Formula	Symmetry	Functional	Reflectance dip wavelength [nm]	R_min at the reflectivity dip [%]
hexagonal silver indium antimonide (Ag₆InSb)	P-6m2	r²SCAN	500	62
LaScMgSn2	I-4m2	r²SCAN	450	39
rhombohedral hafnium palladium carbide (Hf₄PdC₃)	R-3m	r²SCAN	390	36
orthorhombic Cu₂At₃	Imm2	r²SCAN+rVV10	740	3
orthorhombic Ca₆ZnGa₅ intermetallic	Cmmm	r²SCAN	490	51
tetragonal HfTa₂Ga₄ intermetallic	I4/mmm	r²SCAN	510	45
Ba2LaMg9	R-3m	r²SCAN	550	52
Y3Rh5Si2	P4/mbm	r²SCAN	410	34
tetragonal yttrium magnesium germanide (YMg₂Ge)	P4/mmm	r²SCAN	740	50
tetragonal MgRhPtSn intermetallic	I-4m2	r²SCAN	500	43
infinite-layer NdNiO₂	-	r²SCAN+U	680	16
orthorhombic yttrium gold germanide (Y₂AuGe)	Amm2	r²SCAN	520	45
half-Heusler LiInGe	-	r²SCAN	500	46
tetragonal La₂MgRh₄Ga₃ intermetallic	P-4m2	r²SCAN	650	53
hexagonal Ti₄CuC₂S	P-6m2	r²SCAN	510	43
Mg2Ni3Sn2	R3m	r²SCAN	480	32
FeCo	P4mm	r²SCAN	520	49
monoclinic tin telluride (Sn₅Te₆)	C2/m	r²SCAN+rVV10	510	55
CaPtGe	Pnma	r²SCAN	460	33
tetragonal Y₂AgBi₄ intermetallic	P-4m2	r²SCAN+rVV10	620	46
BaCa2MgCu	P4/mmm	r²SCAN	400	40
tetragonal ScPd₆Ag intermetallic	P4/mmm	r²SCAN	620	49
hexagonal LaYPd₄Ga₂ intermetallic	P-6m2	r²SCAN	520	32
tetragonal HfNbMoZn intermetallic	P4mm	r²SCAN	450	50
orthorhombic Zr₂Rh₃Ir₃ intermetallic	Pmmm	r²SCAN	520	46
SrIrCu2	R3m	r²SCAN	600	46
tetragonal Sc₂Rh₅SiB₂	P4/mbm	r²SCAN	420	41
Fe5Ni	P4/mmm	r²SCAN	410	51
orthorhombic LaY₂Mg₃RhIr₂	Amm2	r²SCAN	580	53
HoOsB4	Pbam	r²SCAN	700	37
tetragonal YSc₂Al intermetallic	P4/mmm	r²SCAN	410	40
HfPd6Bi	P4/mmm	r²SCAN	630	53